With PBE, we obtain for rhombohedral barium magnesium oxide BaMgO2 (R-3m, rhombohedral) a net magnetic moment μ of 0.0 μ_B/atom.
With r2SCAN fit to orders, we obtain for orthorhombic AgCo2SeCl3 (P222_1, orthorhombic) (transition: Néel) a θCW (fit to energies of magnetic configurations) of -209 K, a magnon bandwidth from energy mapping of 44 meV and a spin-wave velocity (total-energy mapping) of 9.6 km s⁻¹.
Calculations on rhombohedral Co2(OH)3Br (cobalt hydroxybromide) (R-3m, rhombohedral) with r2SCAN yield a D_calc of 4.06 g/cm³, an energy relative to competing phases of -5 meV atom⁻¹ and an E_coh per atom of 3.96 eV per atom.
Calculations on monoclinic potassium barium platinum selenide K2BaPtSe5 (P2_1/m, monoclinic) (spin polarization neglected) with r2SCAN+rVV10 yield an atomic volume of 28 Å^3/atom.
Calculations on trigonal B3AsO6 (P31m, trigonal) with r2SCAN+rVV10 yield a K0 of 65 GPa.
Calculations on tetragonal cesium ruthenium arsenide CsRu2As2 (I4/mmm, tetragonal) with r2SCAN yield an atomic volume of 24 Å^3/atom.
With PBE, we obtain for orthorhombic manganese iron cobalt phosphide MnFeCo2P2 (Pmn2_1, orthorhombic) an atomic volume of 11 Å^3/atom.
With r2SCAN, we obtain for cubic Gd-Pd-Bi compound GdPd6Bi (Fm-3m, cubic) a ΔHf of -0.5 eV per atom.
With PBEsol, we obtain for MgSn(OH)6 (P1) an atomic volume of 8 Å^3/atom.
Calculations on tetragonal Ti-Mn-Fe-Co compound Ti2MnFeCo4 (P4mm, tetragonal) with r2SCAN yield an atomic volume of 12 Å^3/atom.
With HSE06, we obtain for cubic cesium yttrium magnesium fluoride CsYMgF6 (F-43m, cubic) a calculated VBM–CBM gap of 9.4 eV.
With r2SCAN+rVV10, we obtain for MnNiP (P-62m) an atomic volume of 12 Å^3/atom.
With r2SCAN, we obtain for rhombohedral Li3Sc2S4Cl (R-3m, rhombohedral) a D_calc of 2.57 g/cm³, an energy relative to competing phases of 1 meV atom⁻¹ and an E_coh per atom of 4.62 eV per atom.
Calculations on tetragonal SrZnSbF (P4/nmm, tetragonal) with PBE yield a calculated VBM–CBM gap of 0.0 eV.
Calculations on tetragonal VO(PO4) (vanadyl phosphate) (P4/n, tetragonal) with r2SCAN+rVV10 yield a modulus of rigidity (G) of 52 GPa and a Young modulus of 119 GPa.
Calculations on orthorhombic potassium sodium selenide KNaSe (Pnma, orthorhombic) with HSE06 yield a calculated Eg^dir of 3.03 eV.
Calculations on monoclinic La8(CN2)11I2 (C2/m, monoclinic) with r2SCAN+rVV10 yield a calculated VBM–CBM gap of 2.1 eV.
Calculations on AlMo4S8 (F-43m) with PBE yield a D_calc of 4.71 g/cm³, an energy relative to competing phases of 26 meV atom⁻¹, an E_coh per atom of 4.94 eV per atom and a DOS at EF of 0.76 per eV per atom.
Calculations on tetragonal Re-Al compound Re3Al2 (I4/mmm, tetragonal) with r2SCAN yield an atomic volume of 14 Å^3/atom.
With r2SCAN, we obtain for tetragonal Fe-Mn-Ga compound Fe2MnGa (P4/mmm, tetragonal) (spin polarization neglected) a modulus of rigidity (G) of 107 GPa and a Young modulus of 282 GPa.
With GW (G0W0 from HSE06), we obtain for triclinic K2CS3·2H2O (P1, triclinic) a calculated VBM–CBM gap of 4.5 eV.
Calculations on hexagonal rubidium telluride RbTe (P-62m, hexagonal) with r2SCAN+rVV10 yield a modulus of rigidity (G) of 7 GPa and a Young modulus of 17 GPa.
With r2SCAN, we obtain for rock salt magnesium selenide (Fm-3m, cubic) an atomic volume of 20 Å^3/atom.
With r2SCAN, we obtain for orthorhombic Ni-In-Sn compound Ni2In5Sn (Amm2, orthorhombic) a D_calc of 7.94 g/cm³, an energy relative to competing phases of 51 meV atom⁻¹, an E_coh per atom of 3.17 eV per atom and a DOS at EF of 0.38 per eV per atom.